Formula  Symmetry  System  Functional  Result
Cu₆Y₂B  Fm3̄m  -  DFT-r2SCAN  calculated density 7.098 g/cm3; average nearest-neighbor distance 2.310 angstrom; lattice parameter a 8.109 angstrom; mean first-shell distance at the Cu site 2.151 angstrom
Sr2PbSnO6  P21/c  -  DFT-PBEsol  lowest Γ-point phonon frequency excluding acoustic modes (imaginary reported as negative) 77.13 cm^-1; relative permittivity εr (electronic contribution, averaged over directions) 5.476; directionally averaged long-wavelength refractive index 2.340
Ga₄In₂P₃Sb₃  P3m1  -  DFT-PBEsol  E_f -0.17 eV per atom
TaNb3C4  Pm-3m  -  rSCAN  average volume per atom 11.3 Å³ per atom
BiCoZr  F4̄3m  uniaxial strain ∥ [110]: +1%  PET-MAD-S 1.6 (machine-learned potential)  E_strained − E_unstrained 0.922 meV per atom; tension-positive uniaxial stress 1.467 GPa
SrGeP₂O₈  C2/m  uniaxial strain ∥ [010]: +1%  DFT-r2SCAN  lowest Γ-point phonon frequency excluding acoustic modes (imaginary reported as negative) 55.78 cm^-1; relative permittivity εr (electronic contribution, averaged over directions) 2.810; directionally averaged long-wavelength refractive index 1.676
zincite (zinc oxide)  -  applied [0001]–[112̄0] shear of +4.5%  PET-OMat-S+D3(BJ) (machine-learned potential)  E_strained − E_unstrained 2.978 meV per atom; shearing stress (τ) 1.651 GPa
Ru₂Si  Fm3̄m  -  DFT-PBEsol  lowest Γ-point phonon frequency excluding acoustic modes (imaginary reported as negative) 190.3 cm^-1